Computed values

Formula  Symmetry  Case  Functional  Remark  Result
gas-phase electron-impact dissociative ionization GeClI + e⁻ → I⁺ + GeCl + 2e⁻  -  -  PBE0-D3(BJ)//ωB97X-D3(BJ)  not checked against measurements  minimum energy thermochemically required for the reaction at 0 K 13.19 eV
aqueous conversion of [La(C2H4O7P2)(H2O)5]⁻ (distorted dodecahedral, singlet, ligand bound by 3 phosphoryl O, protonated at alcohol O) to [La(C2H4O7P2)(H2O)4]⁻ (pentagonal bipyramidal, singlet, ligand bound by 3 phosphoryl O, protonated at alcohol O)  -  balanced by liquid water; ligand, in any protonation state: 1-hydroxyethane-1,1-diphosphonate  ωB97M-V/SMD//B3LYP-D4 with no outer waters  not checked against measurements  standard Gibbs free energy change at 25 °C -8.6 kJ mol⁻¹
gas-phase ion-pair formation e⁻ + SiH3CH2SiH2Me → SiH3CH2SiHCH3⁺ (rearranged) + H⁻ + e⁻  -  parent molecule: 1,3-disilabutane  r2SCAN-D4//ωB97X-D3(BJ)  not checked against measurements  minimum energy thermochemically required for the reaction at 0 K 9.36 eV
α-Al2O3  R-3c, rhombohedral  silicon interstitial, at the chemical-potential limit giving the lowest formation energy, Δμ(Si) = 0 eV (elemental reference)  r2SCAN with HSE06 band edges  a lower state may be missing; not converged with the cell's size; not checked against measurements  E_form at the VBM (q = -1) 18.70 eV
oxygen vacancy in amorphous In–Ga–Zn–O (In:Ga:Zn = 2:1:2)  -  average over samples  HSE06 (relaxed in HSE06)  a learned potential made the glass; not checked against measurements  migration energy for long-range transport measured from the global-minimum site, charge state +2 1.42 eV
a shorted capacitor of polar (Pca21) Hf0.5Zr0.5O2 (001) between O-ended IrO2(100) electrodes  -  8 cation planes thick, ordered alloy, rutile IrO2 strained to fit the film, abrupt single-domain model, polarization counted from cubic fluorite, at the interface that the polarization points toward  r2SCAN+rVV10  not checked against measurements; the film became distorted at an interface; the film reconstructed here  interlayer spacing between the last cation layer of the film and the first electrode layer 1.56 Å; electrode rumpling (first atomic layer) 0.50 Å; QTAIM charge per unit area on the closer half of the electrode -2.06 e/nm²; avg. Bader charge, outermost film O -1.14 e; maximum O–cation rumpling at the film's termination (positive for O outward) 1.25 Å
hafnium-alloyed rutile TiO2 containing 1 Hf in place of Ti per 8 formula units  -  coherent (110) film at -2% biaxial strain, one C2/m domain, ideal rutile axes chosen so that a ≤ b, 0 K, strain held constant  PBEsol  the same calculation in r2SCAN+rVV10 missed its lab check; for one orientation of the dopants; undoped rutile TiO2 comes out much too soft  smallest principal component of the static permittivity tensor 96.4; principal static dielectric constant ε2 (ε1 ≤ ε2 ≤ ε3) 102; largest eigenvalue of the static dielectric tensor 141
MgO  Fm-3m  Hf on Mg's site, in its lowest form at each charge  HSE06  not checked against measurements  relaxation volume of the defect with charge +2, electron chemical potential at the VBM 9.8 Å3; relaxation volume for q = +2, EF at the CBM 30.4 Å3; ∂E^f/∂ε_biax, (001) plane, tensile ε > 0, q = +2, EF = VBM -138 meV/%; dE_f/dε (uniaxial stress ∥ [110], tensile ε > 0, q = +2, EF = E_VBM) -66 meV/%
CoAl intermetallic  Pm-3m, cubic  fluorine interstitial, energetically preferred site, F with 2 Al and 2 Co neighbors  r2SCAN  run without spin, though r2SCAN would give the crystal moments  energy quantum of the softest of the three localised fluorine vibrations with the host held fixed 36 meV; energy quantum of the second-highest of the three localised fluorine vibrations with the host held fixed 42 meV; highest F vibrational frequency ħω in the rigid-lattice approximation 73 meV
SiBCN glass (H atomic fraction 8%, model stoichiometry Si28B24N54C8H10)  -  one CH4 molecule, lowest-energy interstitial site of one cell, centre 3.06 Å from the nearest pristine host atom, shortest contact with the host H···B 2.61 Å, static configuration  r2SCAN+rVV10  the glass is a bond-switching model; bonds of the glass change; for the intact gas, which may also react with the glass; counted from a lower form of the glass  total Bader charge of the molecule -0.01 e; r_max (longest bond in the molecule) 1.093 Å; largest atomic displacement u_max (glass atoms only) 0.76 Å; glass strain energy 0.01 eV
gaseous SiFCl2  -  name: dichlorofluorosilyl radical  ωB97M-V//ωB97X-D3(BJ)  not checked against measurements  IE_v 9.39 eV; vertical first electron affinity 1.88 eV; negative-ion vertical detachment energy 3.72 eV
NH2NH on Cp-precovered Ru(0001) (1.9 Cp/nm²)  -  lateral cell area: 1.59 nm²  r2SCAN+rVV10//rev-vdW-DF2  the same calculation in rev-vdW-DF2 missed its lab check on clean surfaces; the clean surface's cell may differ in width  ΔE_ads relative to the clean surface (positive = weaker adsorption) 0.33 eV
baddeleyite-type HfO2  -  nickel substituting for hafnium, charge 0, spin 1, about C1 symmetry, nucleus: Ni with 6 O at 1.86 to 2.18 Å, part of the defect and with the most spin  HSE06  the ground state is unsure  local spin population from Voronoi analysis 1.025 electrons; s-orbital spin population in the atom's PAW sphere 0.007 electrons; PAW-sphere p spin population of the atom 0.002 electrons; d contribution to the site's PAW-sphere spin magnetisation 1.006 electrons
β-Si3N4(0001) (6.0 NH2/nm², 6.0 NH/nm²)  -  reacted butanal (turned into C4H10NO (with NH2 from the slab, on Si)), surface concentration Γ = 0.67 nm⁻²  r2SCAN on r2SCAN+rVV10 geometries  other products may be lower  ΔE_vac (adsorbate-covered minus adsorbate-free surface) -0.14 eV
otherwise H-covered 4H-SiC(0001)  -  reaction H(g) + F* → HF(g) (abstraction by a radical) at a surface Si atom, a neighbouring Si bears H, 0.98 nm² cell  HSE06-D3(BJ)//r2SCAN+rVV10 with a ωB97M-V cluster correction  not checked against measurements  adsorption energy of the reactant before it reacts (negative values mean binding) 0.00 eV; energy change on going from the separated reactants to the separated products 0.83 eV; reaction energy excluding product desorption (separated reactants to adsorbed products) 0.72 eV; desorption energy of the volatile product 0.10 eV
the gas-phase ion-pair formation e⁻ + Ir(N2) → Ir⁻ + N2⁺ + e⁻  -  -  B2GP-PLYP-D3(BJ)//ωB97X-D3(BJ)  not checked against measurements  minimum energy thermochemically required for the reaction at 0 K 15.16 eV